According to DSH, tetragonal K2Cs2OIBr (I4mm) (on the lattice of Cs2Rb2OIBr) has a calculated lowest direct band-gap energy E_dir of 4.591 eV. According to TM, Ga3AlAs2Sb2 (Pmm2) (+1.6% biaxial strain in the (100) plane) (remark: doubtful: the gap is so narrow that the bands may be crossed or inverted) has a calculated lowest direct band-gap energy E_dir of 0.152 eV. At the GW (G0W0 from r2SCAN) level, trigonal TiSi2C3 (P3m1) (-1% uniaxial strain along [0001]) shows a calculated lowest direct band-gap energy E_dir of 2.069 eV. As measured, unstrained TiBaO3 (tetragonal, P4mm) has a smallest direct gap of 3.13 eV (single crystal, 298 K, from k^2 extrapolation, optical absorption edge). According to RS-DDH, rhombohedral TiBaO3 (R3m) (+2% biaxial strain in the (10-10) plane) has a calculated lowest direct band-gap energy E_dir of 4.563 eV.